Simulation summary

With r2SCAN+U, we obtain for the sodium molybdenum fluoride Na3MoF6 (P2_1/c) a mean atomic volume of 13 Å^3/atom.
Calculations on Ni7(PO4)6 (C2/m) with r2SCAN+U yield an E_form of -1.9 eV/atom.